Ti (P63/mmc), P bound to a monovacancy, P coordinated by 12 Ti
functional: RPBE on rescaled r2SCAN geometries
remark: not checked against measurements
interstitial P–vacancy binding energy without zero-point correction (positive = attractive): 2.65 eV
zero-point-corrected vacancy binding energy E_bind of interstitial P (ZPE from r2SCAN, positive when binding is favorable): 2.68 eV

NbSi2 (P6222), one P atom captured by the Si monovacancy, P coordinated by 5 Nb and 7 Si
functional: r2SCAN+rVV10 on rescaled r2SCAN geometries
remark: not checked against measurements
interstitial P–vacancy binding energy without zero-point correction (positive = attractive): 5.70 eV
zero-point-corrected vacancy binding energy E_bind of interstitial P (ZPE from r2SCAN, positive when binding is favorable): 5.71 eV

MoSi2 (I4/mmm), one P atom captured by the Si monovacancy, P coordinated by 5 Mo and 9 Si
functional: PBEsol on rescaled r2SCAN geometries
remark: not checked against measurements
interstitial P–vacancy binding energy without zero-point correction (positive = attractive): 7.76 eV
zero-point-corrected vacancy binding energy E_bind of interstitial P (ZPE from r2SCAN, positive when binding is favorable): 7.78 eV

Ta2N (P-31m), one P atom captured by the N monovacancy, minimum-energy V_N site, P neighbors: 6 Ta
functional: RPBE on rescaled r2SCAN geometries
remark: not checked against measurements; the lowest interstitial has a host atom off its site, which may take a high barrier to reach; in the undisturbed crystal it would dissolve less, bind to vacancies more strongly and perhaps move faster
interstitial P–vacancy binding energy without zero-point correction (positive = attractive): 2.19 eV
zero-point-corrected vacancy binding energy E_bind of interstitial P (ZPE from r2SCAN, positive when binding is favorable): 2.19 eV

IrSi (Pnma), one P atom captured by the Si monovacancy, P coordinated by 6 Ir and 2 Si
functional: r²SCAN
remark: not checked against measurements; the lowest interstitial has a host atom off its site, which may take a high barrier to reach; in the undisturbed crystal it would dissolve less, bind to vacancies more strongly and perhaps move faster
interstitial P–vacancy binding energy without zero-point correction (positive = attractive): 5.19 eV
ZPE-corrected binding energy of interstitial phosphorus to the vacancy (positive for attraction): 5.19 eV